Simulation summary

In2GaPAs2 [#8], (010) slab, 6.2 Å film by RPBE (remark: doubtful: it includes the strain energy of another functional's geometry) → surface energy 0.44 J/m2
AlHfN2F [#187], (11-20) slab, 11.6 Å film by PET-MAD-S 1.6 (machine-learned potential) → surface energy 1.45 J/m2
IrRhNiAl3 [P4mm], (110) surface, 8.4 Å film by PET-OMat-S (machine-learned potential) → surface energy 1.66 J/m2
Zn3SeTe2 [#44], (100) slab, 4.2 Å film by PBEsol → surface energy 0.29 J/m2
ordered AlP0.2As0.8 [#160], (11-20) slab, 8.0 Å film by PET-OMat-S (machine-learned potential) → surface energy 0.72 J/m2
face-centered cubic palladium, (001) slab, 9.8 Å film by rVV10 (remark: doubtful: it includes the strain energy of another functional's geometry) → surface energy 1.81 J/m2; vs experimental value: Pd (fcc, Fm-3m): mean surface energy 2.1 J/m²
ZrO2 [P42/nmc], (101) surface, 11.8 Å film by PBEsol → surface energy 1.17 J/m2; vs experimental value: ZrO2 (tetragonal, P42/nmc): mean surface energy 0.9 J/m² (nanostructure, surface enthalpy, nanocrystalline samples, area from XRD crystallite size, oxide melt solution calorimetry)
WMn2Sn [Fm-3m], (110) surface, 8.6 Å film by PET-OMat-S (machine-learned potential) → surface energy 1.66 J/m2
β-trisilicon tetranitride, (0001) slab, 5.9 Å film by LDA (remark: doubtful: it includes the strain energy of another functional's geometry) → surface energy 3.09 J/m2; vs experimental value: Si3N4 (phase not stated): mean surface energy 1.8 J/m² (clean powder)
vacancy-ordered double perovskite rubidium hexabromostannate(IV) [#225], (111) slab, 6.1 Å film by PBEsol → surface energy 0.06 J/m2
GaAl2Sb3 [#156], (11-20) slab, 4.3 Å film by r²SCAN+rVV10 (remark: doubtful: it includes the strain energy of another functional's geometry) → surface energy 0.61 J/m2
ordered W0.8Mo0.2 [#12], (100) slab, 12.9 Å film by r²SCAN+rVV10 (remark: doubtful: it includes the strain energy of another functional's geometry) → surface energy 4.11 J/m2
RuPdZnPb [P4mm], (110) surface, 4.6 Å film by r²SCAN+SOC (remark: doubtful: it includes the strain energy of another functional's geometry) → surface energy 0.78 J/m2
LaNi2Ge2 [#139], (100) slab, 8.3 Å film by r²SCAN → surface energy 1.33 J/m2
HfCoNiSi2 [#119], (100) slab, 5.5 Å film by PBE+rVV10L (remark: doubtful: it includes the strain energy of another functional's geometry) → surface energy 2.63 J/m2
W5Mo [#65], (010) slab, 4.5 Å film by PBEsol → surface energy 3.36 J/m2
Ga2AlAs3 [Imm2], (100) surface, 10.1 Å film by rev-vdW-DF2 (remark: doubtful: it includes the strain energy of another functional's geometry) → surface energy 0.80 J/m2
CoPtGeSi [#26], (010) slab, 12.1 Å film by optB88-vdW (remark: doubtful: it includes the strain energy of another functional's geometry) → surface energy 1.88 J/m2
W2Co2BAs [Pmn21], (100) surface, 3.4 Å film by LDA (remark: doubtful: it includes the strain energy of another functional's geometry) → surface energy 3.05 J/m2
PdNiGe2 [#31], (100) slab, 7.0 Å film by PBEsol → surface energy 1.49 J/m2
L12 LaPd3, (111) slab, 7.3 Å film by r²SCAN → surface energy 1.23 J/m2
ferroelectric sodium nitrite, (010) slab, 8.1 Å film by r²SCAN → surface energy 0.45 J/m2
Ta3CN2 [Amm2], (010) surface, 4.5 Å film by PET-MAD-S 1.6 (machine-learned potential) → surface energy 3.49 J/m2
CaC2-type LuC2 [I4/mmm], (100) surface, 3.5 Å film by PBEsol → surface energy 1.22 J/m2